Simulation summary

Cl transfer to the surface (MoOCl4* → MoOCl3* + Cl*) on the Si-terminated (112) slab of tetragonal MoSi2 with a preadsorbed O layer of 12.1 atoms nm⁻², 1.24 nm² surface supercell by r2SCAN+rVV10//rev-vdW-DF2 (remark: the same calculation in rev-vdW-DF2 missed its lab check on clean surfaces' barriers; the surface itself rearranges; it may split as it lands; the layer has a lower arrangement that the search missed; may include a further rebuilding of the surface; the products may have a lower form, or attract; the top lies below the separated reactants or products) -> Ea,rev (from separately adsorbed products) -0.54 eV